First-principles data

r²SCAN run on monoclinic lead tin mercury sulfide Pb2Sn2HgS5 (Cm, #8), Cm ordering, 62% unlike pairs finished: energy relative to the Cm order with 14% unlike pairs = -3.355 meV/atom